Crystal, Space group, System, Theory, Remark, Minimum stable charge q_min [e]
ordered Ga0.25Al0.75P, No. 215, "Ir_Al, an ordered alloy", r2SCAN with HSE06 band edges, a charge may not be stable, -2
Si2ON2, Cmc21, W on Si's site, HSE06, a charge may not be stable; a further charge may be stable; the carriers may be the host's own, -4
rhombohedral YOF, No. 166, Gd_Y, DD-RSH-CAM, the carriers may be the host's own; a charge may not be stable; a further charge may be stable, -2
antimonselite (Sb2Se3), -, "Sn_Se, on the 4c site with 3 Sb neighbours at a mean 2.87 Å", DD-RSH-CAM, a further charge may be stable; a charge may not be stable; a lower state may be missing, -2